Computed values

With DFT (r2SCAN), we obtain for RbCuPu2S4 [Cmcm] an occupied Pu 5f band center relative to the valence band maximum of -0.83 eV, a S 3p PDOS per atom integrated over occupied states of 4.7 and an occupied S 3p band center relative to the valence band maximum of -3.33 eV. Calculations on Bi<sub>2</sub>AlRb<sub>3</sub> [Ibam] with r²SCAN+rVV10 yield an occupied Bi 6p band center relative to the valence band maximum of -1.24 eV. Calculations on Rb2KBP2 [C2/c] with r²SCAN+rVV10 yield an occupied P 3p band center relative to the valence band maximum of -1.51 eV. Calculations on Tl2BaTe2 [R-3m] with r²SCAN+rVV10 yield an occupied Te 5s band center relative to the valence band maximum of -10.34 eV, a Te 5p PDOS per atom integrated over occupied states of 4.9 and an occupied Te 5p band center relative to the valence band maximum of -1.73 eV. With r²SCAN+rVV10, we obtain for ordered GeTe<sub>0.75</sub>S<sub>0.25</sub> [P2/c] an occupied Te 5p band center relative to the valence band maximum of -3.31 eV, a S 3p PDOS per atom integrated over occupied states of 4.4 and an occupied S 3p band center relative to the valence band maximum of -3.91 eV. With r²SCAN+rVV10, we obtain for Ba3SiAs4 [Pnma] an occupied As 4p band center relative to the valence band maximum of -1.66 eV. Calculations on UCu<sub>2</sub>Cs<sub>2</sub>Se<sub>4</sub> [C2/m] with r²SCAN+rVV10 yield an occupied U 5f band center relative to the valence band maximum of -0.82 eV, a Se 4p PDOS per atom integrated over occupied states of 4.8 and an occupied Se 4p band center relative to the valence band maximum of -3.22 eV. Calculations on Ag<sub>2</sub>ThP<sub>2</sub> [P-3m1] with DFT (r2SCAN) yield an occupied P 3p band center relative to the valence band maximum of -2.75 eV. Calculations on delta-PbCsI<sub>3</sub> [Pnma] with r²SCAN+rVV10 yield an occupied I 5p band center relative to the valence band maximum of -1.31 eV. Calculations on PaCs<sub>2</sub>Se<sub>3</sub> [C2/m] with r²SCAN+rVV10 yield an occupied Se 4p band center relative to the valence band maximum of -2.66 eV. Calculations on Np<sub>2</sub>CdRb<sub>2</sub>Se<sub>6</sub> [C2/m] with r²SCAN+rVV10 yield an occupied Np 5f band center relative to the valence band maximum of -0.81 eV, a Se 4p PDOS per atom integrated over occupied states of 4.7 and an occupied Se 4p band center relative to the valence band maximum of -1.75 eV. Calculations on Sn<sub>3</sub>Cs<sub>2</sub>Cl<sub>8</sub> [C2/m] with r²SCAN+rVV10 yield an occupied Cl 3p band center relative to the valence band maximum of -2.51 eV. Calculations on WSe<sub>6</sub>AtCl<sub>6</sub> [P-1] with r²SCAN+rVV10 yield an occupied Cl 3p band center relative to the valence band maximum of -3.53 eV. With r²SCAN+rVV10, we obtain for TlCsBr<sub>2</sub> [R-3m] an occupied Br 4p band center relative to the valence band maximum of -1.19 eV. With r²SCAN+rVV10, we obtain for NpSe<sub>2</sub>BrCl [P-1] an occupied Br 4p band center relative to the valence band maximum of -2.46 eV, a Cl 3p PDOS per atom integrated over occupied states of 5.3 and an occupied Cl 3p band center relative to the valence band maximum of -3.22 eV. With DFT (r2SCAN), we obtain for Cu<sub>3</sub>Er<sub>2</sub>RbSe<sub>5</sub> [Cmcm] an occupied Se 4p band center relative to the valence band maximum of -3.25 eV. With r²SCAN+rVV10, we obtain for VBi<sub>4</sub>Te<sub>7</sub> [P-3m1] an occupied Te 5s band center relative to the valence band maximum of -11.21 eV, a Te 5p PDOS per atom integrated over occupied states of 4.4 and an occupied Te 5p band center relative to the valence band maximum of -2.77 eV. With r²SCAN+rVV10, we obtain for Sn<sub>2</sub>TlKCl<sub>6</sub> [C2/c] an occupied Sn 5s band center relative to the valence band maximum of -4.36 eV, a Sn 5p PDOS per atom integrated over occupied states of 1.4, a Cl 3p PDOS per atom integrated over occupied states of 5.5 and an occupied Cl 3p band center relative to the valence band maximum of -2.24 eV. Calculations on Ga<sub>4</sub>ZnAs<sub>4</sub>S [R3m] with DFT (r2SCAN) yield an occupied As 4s band center relative to the valence band maximum of -11.04 eV, an As 4p PDOS per atom integrated over occupied states of 3.7, an occupied As 4p band center relative to the valence band maximum of -3.05 eV, a S 3p PDOS per atom integrated over occupied states of 5.0 and an occupied S 3p band center relative to the valence band maximum of -3.96 eV. Calculations on URb<sub>3</sub>Sb<sub>3</sub>Se<sub>8</sub> [R-3m] with r²SCAN+rVV10 yield an occupied Sb 5s band center relative to the valence band maximum of -8.29 eV, a Sb 5p PDOS per atom integrated over occupied states of 2.3, a Se 4p PDOS per atom integrated over occupied states of 4.7 and an occupied Se 4p band center relative to the valence band maximum of -2.50 eV. With r²SCAN+rVV10, we obtain for K3U2VTe6 [C2/m] an occupied V 3d band center relative to the valence band maximum of -1.20 eV, a Te 5s PDOS per atom integrated over occupied states of 1.7, an occupied Te 5s band center relative to the valence band maximum of -10.93 eV, a Te 5p PDOS per atom integrated over occupied states of 4.7 and an occupied Te 5p band center relative to the valence band maximum of -2.55 eV. Calculations on RbGeI<sub>3</sub> [Pm-3m] with r²SCAN+rVV10 yield an occupied I 5p band center relative to the valence band maximum of -2.79 eV. Calculations on Ba<sub>2</sub>GeS<sub>4</sub> [P2<sub>1</sub>/m] with r²SCAN+rVV10 yield an occupied S 3p band center relative to the valence band maximum of -1.70 eV. With r²SCAN+rVV10, we obtain for CrSc<sub>2</sub>Cs<sub>3</sub>Te<sub>6</sub> [C2/m] an occupied Te 5s band center relative to the valence band maximum of -10.67 eV, a Te 5p PDOS per atom integrated over occupied states of 4.8 and an occupied Te 5p band center relative to the valence band maximum of -2.15 eV. Calculations on monoclinic Cu<sub>2</sub>GeS<sub>3</sub> with DFT (r2SCAN) yield an occupied S 3p band center relative to the valence band maximum of -4.60 eV. Calculations on TlRb<sub>3</sub>Te<sub>4</sub> [Immm] with r²SCAN+rVV10 yield an occupied Te 5s band center relative to the valence band maximum of -10.37 eV, a Te 5p PDOS per atom integrated over occupied states of 4.6 and an occupied Te 5p band center relative to the valence band maximum of -1.68 eV. Calculations on TiYCsSe<sub>4</sub> [P2<sub>1</sub>/m] with r²SCAN+rVV10 yield an occupied Se 4p band center relative to the valence band maximum of -1.78 eV. With r²SCAN+rVV10, we obtain for GaLiRb<sub>2</sub>Sb<sub>2</sub> [Ibam] an occupied Sb 5s band center relative to the valence band maximum of -8.49 eV, a Sb 5p PDOS per atom integrated over occupied states of 4.2 and an occupied Sb 5p band center relative to the valence band maximum of -1.59 eV. Calculations on GaSeBr [Pmn21] with r²SCAN+rVV10 yield an occupied Br 4p band center relative to the valence band maximum of -1.54 eV. Calculations on In<sub>4</sub>HgI<sub>2</sub>Cl<sub>2</sub> [C2/m] with r²SCAN+rVV10 yield an occupied I 5p band center relative to the valence band maximum of -3.35 eV, a Cl 3p PDOS per atom integrated over occupied states of 5.4 and an occupied Cl 3p band center relative to the valence band maximum of -4.57 eV. Calculations on Ce3AgGeS7 [P6_3] with DFT (r2SCAN) yield an occupied Ge 4s band center relative to the valence band maximum of -10.91 eV, a Ge 4p PDOS per atom integrated over occupied states of 2.1, a S 3p PDOS per atom integrated over occupied states of 4.6 and an occupied S 3p band center relative to the valence band maximum of -3.19 eV. With r²SCAN+rVV10, we obtain for Ag2SiTe3 [P21/c] an occupied Te 5p band center relative to the valence band maximum of -2.83 eV.